First-principles data

formula  case  method  remark  shortest Zr-O bond distance [Å]  distance from Zr to its farthest bonded O neighbor [Å]  zirconium–oxygen bond distance to the adsorbate [Å]
clean m-ZrO2(-111)  surface Zr atom (bonded to 6 O, and to O of the adsorbate; 0.8 Å below the adsorbate-free surface's top heavy atom; one of 2 alike) beside intact adsorbed acetic acid, at a coverage of 0.75/nm²  r²SCAN+rVV10  at best metastable, as a reacted form is lower  1.99  2.46  2.28